Formula  Space group  System  Method  Remark  Result  measured
ordered Hf$_{0.2}$Zr$_{0.8}$  I4/m, No. 87  -  DFT (r2SCAN)  -  volume 23.2 Å³/atom  -
SrCa$_{2}$NAs  P4/mmm, No. 123  -  GAM  -  B$_{0}$ 48 GPa  -
Mo$_{4}$Rh$_{3}$Pt intermetallic  Cmm2, No. 35  -  hybrid DFT (HSE06)  -  volume 14.4 Å³/atom  -
LaLuSi2O7  C2  on the lattice of YLuSi2O7  DFT (PBEsol)  without LO-TO splitting  ω$_{max}$(Γ) 1016 cm⁻¹  -
Ga3AlBAs5  Imm2  -  GFN1-xTB (tight binding)  -  volume 21.1 Å³/atom  -
Hf$_{2}$CO  I4$_{1}$/amd, No. 141  -  DFT (r2SCAN)  -  electronic density of states near the Fermi level (within about 0.2 eV) 0.285 states/eV per atom  -
hcp barium  P6$_{3}$/mmc, No. 194  -  DFT (LDA)  -  electronic density of states near the Fermi level (within about 0.2 eV) 1.422 states/eV per atom; average band velocity magnitude at E$_{F}$ 3.002 10⁵ m/s  -
TaMnRu$_{2}$ intermetallic  P4/mmm, No. 123  -  hybrid DFT (HSE06)  -  magnetic moment per atom 1.02 μB per atom  -
rubidium telluride Rb$_{2}$Te$_{5}$  C2/m, No. 12  -  DFT (PBEsol)  without LO-TO splitting  ω$_{max}$(Γ) 145 cm⁻¹  -
K$_{3}$SbTe$_{3}$  R3m, No. 160  -  DFT (PBEsol)  -  ρ 3.902 g/cc; mean distance to the closest neighbouring atom 3.085 Å; cell length a 11.34 Å; c-axis length 7.124 Å; mean distance d$_{avg}$ of the 7 nearest atoms from the K site 3.627 Å  -
Na$_{3}$AgCl$_{3}$Br  Pm$\bar{3}$m, No. 221  -  DFT (PBEsol)  without LO-TO splitting  ω$_{max}$(Γ) 212 cm⁻¹  -
Fr2NaGaCl5F  I4mm  -  N12  doubtful: it includes the strain energy of another functional's geometry  ΔE$_{mix}$ vs. Fm$\bar{3}$m Fr$_{2}$NaGaF$_{6}$ and Fm$\bar{3}$m Fr$_{2}$NaGaCl$_{6}$ 14.53 meV atom⁻¹  -
Ti$_{2}$WC$_{2}$Si  P3m1, No. 156  -  PET-MAD-S 1.6 (machine-learned potential)  -  formation energy per atom -0.61 eV/atom  -
L12 zirconium trialuminide  Pm$\bar{3}$m, No. 221  external pressure of 3 GPa  HISS  -  calculated band-gap energy 0.00 eV  ZrAl3 (tetragonal, I4/mmm) at ambient pressure: band gap 0 eV (a metal, no gap)
ordered Cd$_{0.2}$Zn$_{0.8}$S$_{0.6}$Te$_{0.4}$  Imm2, No. 44  -  vdW-DF-C09  -  formation energy per atom -0.58 eV/atom  -
YRuIr intermetallic  Imma, No. 74  -  PET-OMAD-S (machine-learned potential)  without LO-TO splitting  ω$_{max}$(Γ) 243 cm⁻¹  -
Zr$_{4}$In$_{2}$BC  P$\bar{3}$m1, No. 164  -  vdW-DF3-opt2  -  calculated band-gap energy 0.00 eV  -
GaB4P4Sb  Imm2  -  DFT (r2SCAN)  -  v$_{t}$ (polycrystal) 5.231 km/s; Debye temperature from elastic wave velocities 704.4 K  -
ordered InSe$_{0.5}$S$_{0.5}$  R3m, No. 160  -  DFT (PBEsol)  without LO-TO splitting  ω$_{max}$(Γ) 203 cm⁻¹  -
Li$_{2}$BeSiTe$_{4}$  I$\bar{4}$, No. 82  external pressure of 2 GPa  HISS  -  calculated band-gap energy 2.40 eV  -
Sr2MnSO6  Fm-3m  -  DFT (r2SCAN)  not the ground state  volume 11.1 Å³/atom  -
ordered Hf$_{0.5}$Ti$_{0.5}$SeTe  Pm, No. 6  -  rVV10  without LO-TO splitting  ω$_{max}$(Γ) 251 cm⁻¹  -
AuGa2AlSb4  C2/m  -  DFT (LDA)  doubtful: it includes the strain energy of another functional's geometry  formation energy per atom 0.03 eV/atom  -
Mo$_{2}$TiS$_{3}$Se$_{3}$  R3, No. 146  lattice parameters set to Zr$_{2}$TiS$_{3}$Se$_{3}$ values  hybrid DFT (HSE06)  -  calculated band-gap energy 0.00 eV  -